First-principles data

With optB88-vdW//r2SCAN+rVV10, we obtain for the reaction MoO2(acac)2 → MoO(acac)2* + O* (MoO2(acac)2 = bis(acetylacetonato)dioxomolybdenum) at a full inhibitor layer of butanethiol (bound by BuSH → C4H9S* + ½ H2; 5.9 per nm²), less one molecule per cell, on bare Mo(110) (1.54 nm² cell) (remark: not checked against measurements; the inhibitors move aside, over an unknown barrier; the top may be a constrained point on the way into the layer) a transition-state energy (relative to the separated reactants) of 1.53 eV and a shift of the transition-state energy by the inhibitor (inhibited less uninhibited surface, each at its best site) of 7.19 eV. With HSE06-D3(BJ)//r2SCAN+rVV10, we obtain for the reaction O-H* + Ru(PhEt)(Et-chd) → O-Ru(PhEt)(Et-chd·H)* (Ru(PhEt)(Et-chd) = (1-ethyl-1,4-cyclohexadiene)(ethylbenzene)ruthenium) on amorphous WO3 surface bearing 4.1 OH groups per square nanometer, a model of the native oxide on W metal (1.46 nm² cell) (remark: r2SCAN+rVV10 missed its lab check on barriers; a higher saddle may lie on the way; a lower path may exist; its electronic state is in doubt; one patch of a glass that a learned potential made) a transition-state energy (relative to the separated reactants) of 0.19 eV. Calculations on the reaction Ru(EtCp)2 → C14H17Ru* + H* (by C-H scission; Ru(EtCp)2 = bis(ethylcyclopentadienyl)ruthenium) at a full inhibitor layer of 1,2-ethanedithiol (bound by ethanedithiol → C2H5S2* + ½ H2; 3.2 per nm²) on bare Ru(0001) (1.57 nm² cell) with optB88-vdW//r2SCAN+rVV10 (remark: not checked against measurements; the inhibitors move aside, over an unknown barrier) yield a transition-state energy (relative to the separated reactants) of 0.38 eV, an activation barrier (from the adsorbed state) of 1.27 eV and a shift of the transition-state energy by the inhibitor (inhibited less uninhibited surface, each at its best site) of 2.05 eV. Calculations on the etch step (*N)2(*NH)GeF + HCl(g) → (*N)2GeClF···*NH2 (HCl adding across the Ge-N back bond (to *NH); Ge in place of the reacting Si atom) on NH2/NH-terminated β-Si3N4(0001) (6.0 NH2/nm², 6.0 NH/nm²) (1.50 nm² cell) with HSE06-D3(BJ)//r2SCAN+rVV10 with a ωB97M-V cluster correction (remark: r2SCAN+rVV10 missed its lab check on barriers; a higher saddle may lie on the way) yield a transition-state energy (relative to the separated reactants) of 0.41 eV and a reverse barrier (from an intermediate) of 0.98 eV. With rev-vdW-DF2//r2SCAN+rVV10, we obtain for the reaction [C4H10O3P]* + Mo(cht)(CO)3 → [C4H10O3P]Mo(cht)(CO)2* + CO (Mo(cht)(CO)3 = tricarbonyl(cycloheptatriene)molybdenum) at a full inhibitor layer of butylphosphonic acid (bound by BuPO3H2 + OH* → PC4H10O3* + H2O; 3.4 per nm²), less one molecule per cell, on OH-terminated amorphous SiO2 (4.1 OH nm⁻²) (1.45 nm² cell) (remark: not checked against measurements; an unconfirmed saddle; one patch of a glass that a learned potential made; the slab has a lower form) a transition-state energy (relative to the separated reactants) of 0.70 eV and an activation barrier (from the adsorbed state) of 1.28 eV. Calculations on the reaction Hf(NMe2)4 → HfC8H24N4(H)* (in which the surface's O-H bond parts, with what it took from the surface in brackets; Hf(NMe2)4 = tetrakis(dimethylamido)hafnium) at a full inhibitor layer of methoxytrimethylsilane (bound by SiMe3(OMe) + H* → SiC3H9* + CH4O; 2.5 per nm²), less one molecule per cell, on amorphous HfO2 with 6.7 OH per nm² (1.19 nm² cell) with optB88-vdW//r2SCAN+rVV10 (remark: not checked against measurements; from a constrained structure, not a true saddle; one patch of a glass that a learned potential made) yield a transition-state energy (relative to the separated reactants) of -0.99 eV, an activation barrier (from the adsorbed state) of 0.27 eV and a shift of the transition-state energy by the inhibitor (inhibited less uninhibited surface, each at its best site) of 1.28 eV. With r2SCAN+rVV10, we obtain for the reaction Ru(EtCp)2 → C14H17Ru* + H* (by C-H scission, on the surface's metal atoms; Ru(EtCp)2 = bis(ethylcyclopentadienyl)ruthenium) at a full inhibitor layer of (dimethylamino)trimethylsilane (bound by SiMe3(NMe2) + H* → SiC3H9* + C2H7N; 2.5 per nm²), less one molecule per cell, on disordered RuO2 layer on Ru(0001), with 3.8 OH per nm² (a model of ruthenium's native oxide) (1.57 nm² cell) (remark: not checked against measurements; from a constrained structure, not a true saddle; one patch of a glass that a learned potential made) a transition-state energy (relative to the separated reactants) of -0.10 eV, an activation barrier (from the adsorbed state) of 0.80 eV and a shift of the transition-state energy by the inhibitor (inhibited less uninhibited surface, each at its best site) of -0.04 eV. With r2SCAN on r2SCAN+rVV10 geometries, we obtain for the reaction Si-Si + HF → Si-F + H-Si of one molecule with one Si-Si bond in hydrogenated amorphous silicon (a-Si:H) containing 10% hydrogen (H12Si108 supercell) (mean over 2 typical bonds) (remark: barely checked against measurements; a learned potential made the glass; some cells of the glass have a lower form; probably about 0.2 eV too low, to judge by coupled cluster on molecules; many such bonds gave no path) a transition-state energy (relative to the free gas and the empty glass) of 1.60 eV. Calculations on the reaction [S]* + Ta(NtBu)(NMe2)3 → NMe2* + [S]Ta(NtBu)(NMe2)2* (Ta(NtBu)(NMe2)3 = (tert-butylimido)tris(dimethylamido)tantalum) at a full inhibitor layer of butanethiol (bound by BuSH → C4H9* + S* + ½ H2; 2.7 per nm²) on W (110), bare (1.48 nm² cell) with r2SCAN+rVV10 (remark: not checked against measurements; from a constrained structure, not a true saddle) yield a transition-state energy (relative to the separated reactants) of 1.29 eV and an activation barrier (from the adsorbed state) of 2.21 eV. With rev-vdW-DF2//r2SCAN+rVV10, we obtain for the reaction O-H* + Ru(tmm)(CO)3 → O-Ru(CO)3(tmm·H)* (Ru(tmm)(CO)3 = tricarbonyl(trimethylenemethane)ruthenium) at a full inhibitor layer of bis(dimethylamino)dimethylsilane (bound by SiMe2(NMe2)2 + H* → SiC4H12N* + C2H7N; 1.4 per nm²) on model native oxide of Cu: Cu2O(100), bridging OH coverage 5.6 per nm² (1.43 nm² cell) (remark: not checked against measurements) a transition-state energy (relative to the separated reactants) of 1.02 eV, an activation barrier (from the adsorbed state) of 1.51 eV, a shift of the transition-state energy by the inhibitor (inhibited less uninhibited surface, each at its best site) of 0.62 eV and a reaction energy (from the separated reactants to the adsorbed products) of 0.52 eV. Calculations on the reaction [C2H5O]* + MoF6 → F* + [C2H5O]MoF5 at a full inhibitor layer of ethanol (bound by EtOH + OH* → C2H5O* + H2O; 5.4 per nm²) on OH-terminated amorphous Al2O3 (7.2 OH nm⁻²) (1.11 nm² cell) with HSE06-D3(BJ)//r2SCAN+rVV10 (remark: not checked against measurements; a higher saddle may lie on the way; from a constrained structure, not a true saddle; one patch of a glass that a learned potential made; the slab has a lower form) yield a transition-state energy (relative to the separated reactants) of -0.15 eV and an activation barrier (from the adsorbed state) of 0.31 eV. With rev-vdW-DF2//r2SCAN+rVV10, we obtain for the reaction [C4H9S]* + Hf(OtBu)4 → OtBu* + [C4H9S]Hf(OtBu)3* (Hf(OtBu)4 = tetrakis(tert-butoxo)hafnium) at a full inhibitor layer of butanethiol (bound by BuSH → C4H9S* + ½ H2; 6.1 per nm²), less one molecule per cell, on bare Cu(111) (1.48 nm² cell) (remark: not checked against measurements; a higher saddle may lie on the way; a surface atom is drawn up, over an unknown barrier; an inhibitor lifts off the surface, over an unknown barrier; an unconfirmed saddle) a transition-state energy (relative to the separated reactants) of 1.94 eV and an activation barrier (from the adsorbed state) of 2.68 eV. Calculations on the reaction [C6H5N]H* + Hf(NMe2)4 → [C6H5N]Hf(NMe2)3* + HNMe2 (Hf(NMe2)4 = tetrakis(dimethylamido)hafnium) at a full inhibitor layer of aniline (bound by aniline + OH* → C6H6N* + H2O; 3.9 per nm²), less one molecule per cell, on OH-terminated amorphous Ta2O5 (4.7 OH nm⁻²) (1.27 nm² cell) with HSE06-D3(BJ)//r2SCAN+rVV10 (remark: not checked against measurements; from a constrained structure, not a true saddle; one patch of a glass that a learned potential made; the slab has a lower form; the true top may be higher) yield a transition-state energy (relative to the separated reactants) of -0.26 eV and an activation barrier (from the adsorbed state) of 0.56 eV. With HSE06-D3(BJ)//r2SCAN+rVV10, we obtain for the reaction [C2H5O]* + MoCl5 → Cl* + [C2H5O]MoCl4 at a full inhibitor layer of ethanol (bound by EtOH + OH* → C2H5O* + H2O; 4.1 per nm²), less one molecule per cell, on amorphous TiO2 with 4.1 OH per nm² (1.46 nm² cell) (remark: not checked against measurements; from a constrained structure, not a true saddle; one patch of a glass that a learned potential made; the products lie above the transition state) a transition-state energy (relative to the separated reactants) of -1.08 eV. With optB88-vdW//r2SCAN+rVV10, we obtain for the reaction O-H* + Hf(NMe2)4 → O-Hf(NMe2)3* + HNMe2 (Hf(NMe2)4 = tetrakis(dimethylamido)hafnium) at a full inhibitor layer of (dimethylamino)trimethylsilane (bound by SiMe3(NMe2) + H* → SiC3H9* + C2H7N; 2.7 per nm²), less one molecule per cell, on amorphous MoO3 with an OH density of 4.1 nm⁻², as a model of native Mo oxide (1.46 nm² cell) (remark: not checked against measurements; from a constrained structure, not a true saddle; its electronic state is in doubt; one patch of a glass that a learned potential made; the true top may be higher) a transition-state energy (relative to the separated reactants) of -1.01 eV and an activation barrier (from the adsorbed state) of 0.71 eV. With RPBE//r2SCAN+rVV10, we obtain for the etch step (*Si)3SiF + Cl(g) → (*Si)2SiClF + *Si• (Cl• breaking the Si-Si back bond) on Si(111), with one F on each top Si atom (1.15 nm² cell) (remark: r2SCAN+rVV10 missed its lab check on barriers; a barrierless path may exist; its electronic state is in doubt; semilocal DFT tends to lower or remove radicals' barriers; the saddle may be that of another motion; without the halogen atom's spin-orbit coupling) a transition-state energy (relative to the separated reactants) of -0.85 eV.